Computed values

Task: estimate the HSE06 result for InSCl [Pbca, #61].
Answer: total magnetic moment per atom 0.00 μB per atom

Task: estimate the Boltzmann equation in PET-MAD, on a structure that the potential relaxed and DFT didn't result for Be2SiO4 [R-3] (temperature: 300, grain: 20).
Answer: mean phonon thermal conductivity κ_ph at 300 K and 20 nm grain size from the Boltzmann transport equation with a machine-learned interatomic potential 10.69 W/mK

Task: estimate the HSE06 result for AgP3 [I-42d, #122].
Answer: theoretical E_g 1.22 eV

Q: What does r2SCAN give for NiO2 [C2/m, #12]?
A: The total magnetic moment per atom is 0.00 μB per atom.